First-principles data

compound & symmetry & functional & volume per atom [Å^3/atom] \\
\hline
NaScW$_{2}$O$_{8}$ (sodium scandium tungsten oxide) & I$\bar{4}$ & r2SCAN & 11.6 \\